We ran PBEsol+D3(BJ) on the (110) facet of ordered GaP0.5Sb0.5 (I-42d) (4.1 Å slab) and found that its electron affinity is 3.59 eV.
When Ni5CuAu3 (Imm2) is calculated with GGA-PBEsol, the volume is 12.7 Å³ per atom.